Calculated properties

B2Fe (Pnma, no. 62)
functional: DFT (r2SCAN)
centroid of the Fe-projected phonon DOS: 345 cm-1
centroid of the B-projected phonon DOS: 581 cm-1